Simulation summary

According to r²SCANh, substitutional Si on the P site (SiP) in CsCuNaP (P2₁/m, monoclinic) (1 of 8 replaced) has a calculated HOMO-LUMO gap of 0.775 eV, a total spin magnetic moment of the cell of 1 μB and a maximum spin magnetic moment on a single atom of 0.182 μB.

At the r²SCANh level, substitutional K on the Cs site (KCs) (next to 2 Cs and 8 I) in Cs₃I₆La (P4₂/m, tetragonal) (1 of 12 replaced) shows a calculated largest eigenvalue gap in the neighborhood of the Fermi level of 4.428 eV and a calculated HOMO-LUMO gap of 4.428 eV.